Simulation summary

| crystal | space group | case | functional | remark | result |
|---|---|---|---|---|---|
| Al3NP2 | P3m1 | (0001) biaxial strain, ε = -1.5% | SevenNet-l3i5+D3(BJ) (machine-learned potential) | - | energy relative to the unstrained cell 3.667 meV/atom; mean in-plane stress, positive in tension -2.423 GPa |
| CoWP | Pnma | +4.5% [100]/[010] shear strain | DFT-PBE | - | energy relative to the unstrained cell 11.19 meV/atom; shear stress 6.385 GPa |
| Ga3AlPAs3 | Amm2 | +0.8% uniaxial strain along [010] | GFN1-xTB (tight binding) | - | energy relative to the unstrained cell 0.360 meV/atom; uniaxial stress, positive in tension 0.567 GPa |
| Na2CO3 | C2/m | -1.5% biaxial strain in the (001) plane | DFT (r2SCAN) | - | energy relative to the unstrained cell 2.072 meV/atom; mean in-plane stress, positive in tension -2.000 GPa |
| Co3Fe | C2/m | +2.4% biaxial strain in the (001) plane | SevenNet-0 (machine-learned potential) | - | energy relative to the unstrained cell 5.480 meV/atom; mean in-plane stress, positive in tension 3.052 GPa |
| Au2CuSn3 | C2/m | +2% uniaxial strain along [010], other dimensions held | DFT-PBEsol | doubtful | energy relative to the unstrained cell 2.495 meV/atom |
| rock-salt SnSe | Fm-3m | +2.4% biaxial strain in the (110) plane, other dimensions held | DFT (LDA) | - | energy relative to the unstrained cell 11.10 meV/atom; mean in-plane stress, positive in tension 3.088 GPa |
| HfO2 | P42/nmc | +1.6% biaxial strain in the (001) plane | SevenNet-l3i5 (machine-learned potential) | - | energy relative to the unstrained cell 10.03 meV/atom; mean in-plane stress, positive in tension 8.787 GPa |
| HfSnSe4 | - | sheet, -1% uniaxial strain along the shortest lattice vector | DFT-PBE | doubtful | energy relative to the unstrained cell 0.798 meV/atom |
| lithium nitride | P6/mmm | (0001) biaxial strain, ε = -0.5% | SevenNet-l3i5+D3(BJ) (machine-learned potential) | - | energy relative to the unstrained cell 0.300 meV/atom; mean in-plane stress, positive in tension -0.918 GPa |
| Be3B2O6 | P42/mnm | uniaxial strain ∥ [100]: -1% | DFT-PBEsol | - | energy relative to the unstrained cell 0.462 meV/atom; uniaxial stress, positive in tension -1.907 GPa |
| SnSi2Ge3 | P3m1 | uniaxial strain ∥ [1-100]: +2.4% | PET-OMAD-S (machine-learned potential) | - | energy relative to the unstrained cell 3.764 meV/atom; uniaxial stress, positive in tension 2.132 GPa |
| Ru3PtRh2 | P3m1 | (0001) biaxial strain, ε = -3% | DFT (LDA) | doubtful | energy relative to the unstrained cell 55.20 meV/atom |
| Mg5ZnO6 | C2/m | uniaxial strain ∥ [100]: -2.4% | CHGNet 0.3.0 (machine-learned potential) | - | energy relative to the unstrained cell 3.145 meV/atom; uniaxial stress, positive in tension -4.677 GPa |
| gallium antimonide | I-4m2 | uniaxial strain ∥ [110]: -2.25% | DFT-PBEsol | doubtful | energy relative to the unstrained cell 4.652 meV/atom |
| Pb2Se2VO8Cl | P21 | +0.75% [010]/[100] shear strain | PET-OMat-S (machine-learned potential) | - | energy relative to the unstrained cell 0.083 meV/atom; shear stress 0.195 GPa |
| TiSn2S6 | - | sheet, biaxially strained in plane by +1.5% | DFT (LDA) | - | energy relative to the unstrained cell 4.306 meV/atom; mean in-plane stress, positive in tension 1.282 N/m |
| Na8IrPtO8 | P4/m | +1.2% uniaxial strain along [110] | DFT-PBEsol | - | energy relative to the unstrained cell 0.404 meV/atom; uniaxial stress, positive in tension 0.936 GPa |
| hexagonal zinc metatitanate | - | uniaxial [11-20] strain of +2.4%, laterally clamped | rigid-ion Morse (force field) | - | energy relative to the unstrained cell 5.846 meV/atom; uniaxial stress, positive in tension 7.341 GPa |
| sodium orthoantimonate | P-43n | (111) biaxial strain, ε = -1% | PET-OMat-S (machine-learned potential) | - | energy relative to the unstrained cell 0.421 meV/atom; mean in-plane stress, positive in tension -0.388 GPa |
| Pb2ZrSnO6 | Cm | +2.4% (001) biaxial strain, out-of-plane dimension fixed | DFT-PBEsol | - | energy relative to the unstrained cell 14.42 meV/atom; mean in-plane stress, positive in tension 6.696 GPa |
| InAlGa2N3P | Pm | -3% (001) biaxial strain, out-of-plane dimension fixed | DFT-PBE | - | energy relative to the unstrained cell 26.91 meV/atom; mean in-plane stress, positive in tension -10.44 GPa |
| GeSnS2Se2 | - | sheet, biaxially strained in plane by -2.4% | DFT-PBEsol | - | energy relative to the unstrained cell 14.56 meV/atom; mean in-plane stress, positive in tension -2.638 N/m |
| Li4AsH | I41/a | -0.75% uniaxial strain along [001] | PET-MAD-S 1.6+D3(BJ) (machine-learned potential) | - | energy relative to the unstrained cell 0.188 meV/atom; uniaxial stress, positive in tension -0.526 GPa |
| Sn3Se2Te | I4/mmm | (100) biaxial strain, ε = -2% | PET-MAD-S 1.6 (machine-learned potential) | - | energy relative to the unstrained cell 6.266 meV/atom; mean in-plane stress, positive in tension -1.752 GPa |
| cuprite (cuprous oxide) | - | uniaxial [110] strain of +2%, laterally clamped | DFT-PBEsol | doubtful | energy relative to the unstrained cell 0.990 meV/atom |
| ordered W0.375Mo0.625 | C2/m | +6.75% [001]/[010] shear strain | PET-OMAD-S (machine-learned potential) | - | energy relative to the unstrained cell 24.72 meV/atom; shear stress 7.633 GPa |
| zinc chloride | - | sheet, biaxially strained in plane by -2% | r2SCAN+D3(BJ) | - | energy relative to the unstrained cell 8.094 meV/atom; mean in-plane stress, positive in tension -1.440 N/m |
| ZrSeTe | - | sheet, -2% biaxial strain in its plane | PET-OMAD-S (machine-learned potential) | - | energy relative to the unstrained cell 5.988 meV/atom; mean in-plane stress, positive in tension -1.219 N/m |
| Pt4Ni2Ge2Si | Amm2 | (001) biaxial strain, ε = -1% | PET-OMat-S (machine-learned potential) | - | energy relative to the unstrained cell 2.095 meV/atom; mean in-plane stress, positive in tension -2.308 GPa |
| ordered In0.5Ga0.5As | P3m1 | (0001) biaxial strain, ε = -0.5% | PET-OMat-S (machine-learned potential) | - | energy relative to the unstrained cell 0.491 meV/atom; mean in-plane stress, positive in tension -0.591 GPa |
| TiWSi4 | Amm2 | uniaxial strain ∥ [100]: -1% | PET-MAD-S 1.6 (machine-learned potential) | - | energy relative to the unstrained cell 0.697 meV/atom; uniaxial stress, positive in tension -1.606 GPa |